* ordered Mg0.8Zn0.2O (No. 139): DFT (PBE) mean electron mass 0.34 electron masses
* CuMnSb (I-4m2), +0.75% biaxial strain in the (110) plane: DFT (PBEsol) volume 17.9 Å³ per atom
* CdInGaO4 (No. 74), (100)-plane biaxial strain: -0.75%: DFT (PBE) hole mass (harmonic mean over directions) 1.398 m_e, energy relative to the unstrained cell 1.263 meV/atom, mean in-plane stress, positive in tension -1.852 GPa
* AgBi2 (No. 166), lattice parameters set to AgIn2 values: DFT (PBE) density of states within about 0.2 eV of the Fermi level 0.407 states/eV per atom, mean Fermi velocity 12.15 10⁵ m/s, Drude plasma energy (mean over directions) 9.056 eV, Drude plasma energy (in the basal plane) 9.790 eV, Drude plasma energy (along c) 7.373 eV, resistivity times mean free path, ρλ (mean over directions) 7.943 10⁻¹⁶ Ω m²
* zinc-blende GaP: HSE06@PBE calculated smallest direct gap 2.424 eV [experimental value: smallest direct gap 2.77 eV (298 K, spectroscopic ellipsometry)]
* Pb6CdSe7 (No. 166): MACE-MPA-0 (machine-learned potential) shear modulus (Hill average) 17.89 GPa, Young's modulus (Hill average) 47.43 GPa, elastic constant C11 65.14 GPa, elastic constant C12 35.26 GPa, elastic constant C13 35.31 GPa, elastic constant C33 65.94 GPa
* Ge5Si7 (No. 8), (001)-plane biaxial strain: +1%: GFN1-xTB (tight binding) (remark: doubtful: the gap is so narrow that the bands may be inverted) hole mass (harmonic mean over directions) 0.239 m_e
* GaSBr (No. 59), -2.4% strain applied along the [010] axis: PBE+D3(BJ) lattice constant a 3.555 Å, lattice constant b 4.931 Å, lattice constant c 7.820 Å, density 4.401 g/cm³, mean distance to the nearest neighbour 2.469 Å, shortest distance from S to its first shell of neighbours 2.425 Å
* InGaPAs (No. 160): DFT (PBEsol) energy of formation -0.26 eV per atom
* PbGeP2 (R3m): PBE+D3(BJ) (remark: without LO-TO splitting) top optical phonon 412 cm⁻¹
* Ga4NPAs2 (R3m): PET-OMat-S (machine-learned potential) volume 19.9 Å³ per atom
* SiO2 (No. 5): r2SCAN meta-GGA (remark: doubtful) hole mass (harmonic mean over directions) 4.685 m_e